| compound | space group | system | theory | remark | result |
|---|---|---|---|---|---|
| zinc blende Zn0.67Mg0.33O with uncompensated vacancies on 6.25% of the O sites | - | stress-free, one quasi-random Zn32Mg16O45 cell | r2SCAN+rVV10 | - | effective coordination number of Zn 3.6; mean bond length at Zn sites 1.973 Å; effective coordination number of Mg 4.0; mean bond length at Mg sites 1.956 Å; effective coordination number of O 4.0; mean bond length at O sites 1.966 Å |
| bond scission of adsorbed PF₂O that gives PF₂* and O* on rhodium (111) | - | - | r2SCAN+rVV10//rev-vdW-DF2 | the same calculation in rev-vdW-DF2 missed its lab check; the slab's lower magnetic state isn't used | activation energy from the adsorbed reactant 1.52 eV |
| a-SiO₂ with OH:Si = 1:6 (Si₃₆O₇₅H₆ cell) | - | reaction Si-O + H2 → Si-H + H-O of one molecule with one Si-O bond, at one 1.61 Å bond picked as typical, with the attacked Si bonded to 4 O, and the leaving O to 2 Si at an angle of 134° to the bond, in the product | r2SCAN+rVV10 | the glass is a bond-switching model | leaving-group distance d(Si–O_lg) at the attacked Si 3.30 Å; Si–H distance (attacked atom to the molecule's attacking atom) 1.45 Å; distance between the molecule's attacking and transferred hydrogen atoms 2.16 Å; d(O_leaving–H_transferred) 0.97 Å |
| the aqueous cleavage of the Si-N bond of Si(NH2)F2-N(SiH3)2 (a cluster model of silicon nitride) by water (helped by H3PO4) | - | 3 further explicit waters, etchant at 1 mol/L, an alternative to the lowest path found, associative path | ωB97M-V/C-PCM//B3LYP-D4 | this method missed its lab check; ωB97M-V's Si-N barriers are far below those from measured etch rates | free energy of activation ΔG_act (25 °C, max. rise from reactants or any prior minimum) 75.8 kJ/mol |
| TiSi₂(001) (Strukturbericht C54, clean surface) | - | surface Si atom (bonded to 2 Si and 3 Ti, and to O of the adsorbate; 0.1 Å above the adsorbate-free surface's top heavy atom) beside adsorbed atomic O, coverage 0.64 per nm² | PBEsol ΔSCF on r2SCAN+rVV10 geometries | its lab check passed, but had no case like this; the thin slab distorts; the surface is metastable, as it has a lower form | Si 2p3/2 core-electron binding energy (CEBE) from EF on a scale anchored to one measured line 99.90 eV; Si 2p3/2 BE shift from the substrate signal 0.74 eV |
| silicon carbide | F4̄3m, #216 | (111)-oriented surface, 20.1 Å slab, relaxed in the 1×1 cell, cut between atomic planes 1.89 Å apart, with Si outermost on one side and C on the other, on the side cut with Si outermost, for the outermost Si atom | r2SCAN meta-GGA | may depend on the slab's thickness | outward relaxation relative to the bulk-terminated position -0.01 Å; displacement parallel to the surface from the ideal bulk site 0.00 Å; Bader charge 2.06 e; nearest Si–C separation 1.881 Å; local magnetic moment 0.27 Bohr magnetons |
| one Al atom on free-standing pristine monolayer 1H-TaS2 | - | where it lands, in a periodic sheet of 48 atoms | rev-vdW-DF2 | - | work function on the side with the atom 5.61 eV |
| ZrO₂ + 3.12 at.% Ca (cation basis), orthorhombic Pbca, antipolar, with 1.56% of O sites empty to balance the dopant charge | - | clamped to the polar phase's (001) plane at 0% biaxial strain, in its own lowest orientation, one quasi-random Zr31CaO63 cell | r2SCAN+rVV10 | - | effective coordination number of Ca 6.0; mean bond length at Ca sites 2.309 Å; effective coordination number of Zr 6.7; mean bond length at Zr sites 2.149 Å; effective coordination number of O 3.4; mean bond length at O sites 2.150 Å |
| amorphous InGaZnO₄ cooled from the melt at 270 K/ps | - | O atom (bonded to 2 In, 1 Ga and 1 Zn; 3.00 Å from the defect) at interstitial H (charge +1; as a hydroxyl; nearest metals Zn at 2.6 Å, Ga at 2.7 Å, In at 2.7 Å, Zn at 2.7 Å and Zn at 2.8 Å) | HSE06 on r2SCAN geometries | such values missed their lab check; a learned potential made the glass | electric quadrupole coupling constant C_Q of the O-17 nucleus -2.63 MHz |
| α-cristobalite SiO₂(101) surface with 4.9 single silanol groups per nm² | - | N atom (in a molecule with no bond to the surface; bonded to H, C and N; donating an H bond to O) of intact adsorbed 1,2,4-triazole, coverage 0.61 per nm² | r2SCAN+rVV10 | - | bond length d(N-H) 1.02 Å; bond length d(N-C) 1.33 Å; r(N-N) 1.35 Å; H···A contact length of the donated hydrogen bond (A = O) 1.95 Å; vertical distance above the highest heavy atom of the adsorbate-free surface 1.4 Å |
| amorphous InGaZnO_x (In/Ga/Zn molar ratio 5/1/3) | - | Zn atom (bonded to 5 O at 1.98 to 2.08 Å), defect-free, quenched sample 4 | LAK on r2SCAN geometries | such values missed their lab check; a learned potential made the glass | zinc-67 quadrupolar coupling C_Q 22.1 MHz |
| aqueous reaction CH3C(O)OOH + H13FSi9 (SMILES F[Si]12[SiH2][SiH]3[SiH2][SiH]([SiH2][SiH]1[SiH2]3)[SiH2]2) → CH3COOH + H13FOSi9 (SMILES F[Si]12O[SiH]3[SiH2][SiH]([SiH2][SiH]([SiH2]3)[SiH2]1)[SiH2]2) | - | undissociated molecules at 1 mol/L in pure water, no explicit solvent | r2SCAN-D4/SMD//B3LYP-D4 | checked against only a few measurements | reaction Gibbs energy ΔrG at 25 °C -490.9 kJ/mol |
| Mo self-diffusion along the Σ3 (111)[1-10] symmetric tilt grain boundary in bcc Mo | - | - | RPBE | the same calculation in r2SCAN missed its lab check | Mo vacancy formation energy 0.87 eV; formation energy E_f of the Mo self-interstitial defect 0.99 eV |
| a 4-layer stack of WSi2N4 in AbBcBbA BcCaCcB CaAbAaC AbBcBbA stacking | - | sites lettered from the bottom, anions in capitals | HSE06-D3(BJ) on r2SCAN+rVV10 geometries | not checked against measurements | electrostatic potential step Δφ across the slab (vacuum above minus below) 388.0 mV; out-of-plane polarization P_2D (positive upward) 3.435 pC/m |
| wurtzite beryllium oxide | - | substitutional nitrogen impurity at the oxygen site, charge -1, no free-carrier scattering, 1e20 defects/cm³, averaged over directions | PBEsol (partly with r2SCAN force constants) + T-matrix and Boltzmann transport | the same calculation in r2SCAN missed its lab check on dopants that give free carriers; the defect's scattering is probably a little low; the change in the bonds probably reaches beyond the atoms calculated | lattice thermal conductivity suppression (1 − κL/κL,0) at 300 K 14 %; additional thermal resistivity at 300 K 0.43 m K/kW |
| I transfer from adsorbed SiI₃OC(CH₃)(CHC(CH₃)(O)) to the Si-terminated (011) surface of MnP-type RhSi (lattice constants b < a < c) to form SiI₂OC(CH₃)(CHC(CH₃)(O))* and I* | - | - | r2SCAN+rVV10//rev-vdW-DF2 | the same calculation in rev-vdW-DF2 missed its lab check | apparent activation barrier, referenced to the gas-phase reactant -2.26 eV |
| monoclinic HfO2 | P21/c | P on O's site, on the O site with 3 Hf neighbours at a mean 2.08 Å, net spin 1 μB at charge 0 and 0 μB at charge -1 | r2SCAN meta-GGA | one charge is never the lowest (negative U); the host also self-traps holes; such values missed their lab check | full width at half maximum of the emission band at 0 K for hole capture at charge -1 0.48 eV |
| Mo substituting for W in amorphous W₂C | - | mean over sites | RPBE on r2SCAN geometries | not checked against measurements; a learned potential made the glass; sites were chosen for an easy hop of the host's atom | dopant–vacancy pair binding energy, adjacent W vacancy, positive if attractive 0.01 eV; migration energy for exchange with a neighbouring W vacancy 0.73 eV; difference in vacancy-mediated diffusion activation energy from W self-diffusion, taken as barrier difference less vacancy binding energy -0.09 eV |
| Be-alloyed rock-salt MgO containing 2 Be in place of Mg per 16 formula units | - | one quasi-random cell, (001) film clamped to the lattice of NbN, space group P1, pseudocubic axes a ≤ b, single domain at 0 K and fixed strain | DFT-LDA | not checked against measurements; r2SCAN+rVV10 missed a lab check of how strain shifts anatase's soft mode; r2SCAN+rVV10 misses the rise in permittivity seen in real (Be,Mg)O films | through-thickness polarization induced by a 1 MV/cm field (polarity with the stronger response) 0.60 μC cm⁻²; out-of-plane Wst at 1 MV/cm (softer field polarity) 0.30 J/cm³ |
| [MoO(H₂O)₅]²⁺(aq) | - | distorted octahedral, singlet | ωB97M-V/SMD//B3LYP-D4 with no outer waters | - | q_IAO(Mo) 1.48 e; mean IAO partial charge on the H₂O ligands 0.21 e; IAO-derived charge on the oxo (=O) ligand -0.52 e; most positive IAO partial charge among the hydrogen atoms 0.449 e |
| reaction SiCH3* → CH3* + Si* on Si-terminated ZrSi2(021) (axes c < a < b) | - | - | optB88-vdW//rev-vdW-DF2 | the same calculation in rev-vdW-DF2 missed its lab check | activation energy from the adsorbed reactant 1.65 eV |
| (111)-oriented TiN with one NH on every N site of the next growth layer | - | Si atom (in C3H9Si; bonded to 3 C, and to N of the surface) of the adsorbed product of the step N-H* + SiMe3(NMe2) → N-SiMe3* + HNMe2, coverage 1.08 per nm² | r2SCAN+rVV10 | an idealized termination; the product may have lower forms | bond length d(Si-C) 1.89 Å; Si(adsorbate)-N(surface) bond distance 1.74 Å; vertical distance above the highest heavy atom of the adsorbate-free surface 1.9 Å |
| the gas-phase dissociative ionization e⁻ + ZnMe(OPh) → ZnMe + OPh⁺ + 2 e⁻ | - | - | B2GP-PLYP-D3(BJ)//ωB97X-D3(BJ) | not checked against measurements | thermochemical threshold at 0 K 11.77 eV |
| amorphous In-Ga-Zn oxide (In:Ga:Zn = 3:1:2) | - | O atom (bonded to 2 In and 2 Ga at 1.87 to 2.42 Å), defect-free, quenched sample 7 | HSE06 on r2SCAN geometries | such values missed their lab check; a learned potential made the glass; the sign means little, as η is near 1 | electric quadrupole coupling constant C_Q of the O-17 nucleus -2.41 MHz |
| tantalum hemicarbide | P3̄m1, #164 | Si solute, rich limits set by the pure elements or spontaneous vacancies, ignoring other compounds | RPBE on r2SCAN geometries | not checked against measurements | equilibrium activation energy for diffusion by the interstitial mechanism, relative to its most stable site (Ta-rich limit) 5.03 eV; equilibrium activation energy for diffusion by the interstitial mechanism, relative to its most stable site (C-rich limit) 5.07 eV |
| gaseous SnH2Br2 | - | name: dibromodihydridotin | ωB97M-V//ωB97X-D3(BJ) | - | Sn 5p character of the excess-electron orbital in the relaxed anion 37 %; Br 4p character of the excess-electron orbital in the relaxed anion 34 %; Sn 5s character of the excess-electron orbital in the relaxed anion 21 %; H 1s character of the excess-electron orbital in the relaxed anion 5 %; root-mean-square orbital radius r_rms of the excess electron (relaxed anion) 2.3 Å |
| the reaction Ta(C2H5)I4* + H* → TaI4* + C2H6* on Al-terminated Al3Ta(110) | - | - | rev-vdW-DF2 | this method missed its lab check | activation energy relative to the separately adsorbed reactants 0.73 eV |
| zinc-blende indium phosphide | F4̄3m, #216 | substitutional platinum impurity at the indium site | DD-RSH-CAM | spin-orbit coupling matters here, and is left out; less sure for a partly filled d or f shell | (+/0) thermodynamic transition level above the valence band edge 0.43 eV; (+/0) thermodynamic transition level below the conduction band edge 1.02 eV; (0/−) thermodynamic transition level above the valence band edge 0.84 eV; (0/−) thermodynamic transition level below the conduction band edge 0.61 eV |
| SiMe3(NMe2) adsorbed on a free monolayer of WSe2 | - | coverage 0.66 per nm², intact | r2SCAN+rVV10 | - | nearest nonbonded approach of adsorbate H to surface Se 2.98 Å; largest Δd(Si-N) on adsorption 0.011 Å |
| amorphous Al₂O₃ on an amorphous In₃GaZn₂O₈ substrate | - | Al atom (bonded to 4 O at 1.73 to 1.77 Å; 0.5 Å into the amorphous In3GaZn2O8 from the interface) in a stack | HSE06 hybrid DFT | one small model of the interface | ground-state Al partial charge from intrinsic atomic orbitals 1.31 e |
| gaseous SiHClI2 | - | name: chlorodiiodosilane | binary-encounter-Bethe (BEB) theory on Hartree-Fock orbitals with an ωB97M-V threshold | not checked against measurements | maximum total electron-impact ionization cross section 16.1 Å²; electron energy at the ionization cross section maximum 59 eV |
| initially bare Cu(111), after adding 9.1 Cl per nm² | - | one impact of a neutral 25 eV Ar atom, incident along the normal, aimed at a point 0.1 Å from the middle of the widest gap between the top atoms, on a line that passes 0.09 Å from Cu 0.5 Å below the top and 1.39 Å from Cu 2.5 Å below the top, slab at 0 K | r2SCAN molecular dynamics | one trajectory, not a mean | kinetic energy of the remaining atoms at the end of the simulation (182 fs) 7.30 eV; increase in potential energy at the end of the 182 fs run 8.63 eV; final energy loss to the surrounding solid through damping after 182 fs 5.93 eV |